Computed values

ordered Mg₀.₇₅Zn₀.₂₅S (space group P-43m, #215) by r2SCAN => volume 22 Å³ per atom
Co8N (space group Fm-3m) by r2SCAN+DMFT at 600 K with no U on the anions and a fixed double counting => daylight transmittance of a metal's 10 nm film by DMFT 24 %, paramagnet's gap in DMFT's optics 0.0 eV, weight of the conductivity under 0.5 eV by DMFT, as a share of the bands' 76 %, absorption coefficient at 5000 nm by DMFT 43.2 per μm, reflectance at 5000 nm by DMFT 90 %, solar absorptance of a flat surface by DMFT 31 %
LiAlSi2O6 (space group C2/c) by HSE06 => electronic permittivity 2.71, lowest optical vibration at Γ 129 cm⁻¹, highest vibration at Γ, with the longitudinal shift 1219 cm⁻¹
Ca₂Ga₂S₅ (space group Pbca, #61) by r2SCAN => bulk modulus 43 GPa
chalcopyrite CuGaTe2 (space group I-42d) by r2SCAN => change of the gap with temperature near 300 K at a fixed lattice, with r2SCAN's phonons -0.135 meV/K
Sb4Se2S (space group R-3m) by r2SCAN+D4, with independent particles => film's extinction coefficient k at 193 nm 1.69, film's refractive index n at 193 nm 0.91
BaIn₂F₈ (space group C2/m, #12) by r2SCAN => formation energy -3.2 eV per atom
K₂BeSnTe₄ (space group I-42m, #121) by r2SCAN => density 4.55 g/cm³, energy above competing phases 29 meV/atom, cohesive energy 2.95 eV/atom
layered perovskite Sr₂RuO₄ (space group I4/mmm, #139) by Meep, on r2SCAN => wire-grid extinction ratio at 248 nm 9.2 dB, wire-grid transmittance at 248 nm 68 %
MgHgSi₂P₄ (space group I-4, #82) by r2SCAN => lattice thermal conductivity in its best direction at 300 K by the Boltzmann equation in r2SCAN 7.39 W/(m K)
rucklidgeite (PbBi₂Te₄) (space group R-3m, #166) by r2SCAN+rVV10 => net magnetic moment 0.0 μB per atom
ScPdGa (space group Pnma, #62) by r2SCAN with the coupling to phonons => Sommerfeld coefficient γ in r2SCAN, with any correction for spin-orbit coupling 5.24 mJ/(mol K²)
CoPd₂ (space group Immm, #71) by r2SCAN => volume 14 Å³ per atom
BaSi6N8 (space group Imm2) by r2SCAN => free path beyond which half of the heat is carried at 300 K by the Boltzmann equation in r2SCAN 35.8 nm, share of the heat-carrying phonons' scattering that is by four-phonon collisions at 300 K by the Boltzmann equation in r2SCAN 6.8 %
TiRhZn (space group P-3m1, #164) by r2SCAN => shear modulus 50 GPa, Young's modulus 137 GPa
CuMg₂GaS₄ (space group Pmn2₁, #31) by HSE06 => computed least direct gap 3.06 eV, density 3.08 g/cm³, energy above competing phases 21 meV/atom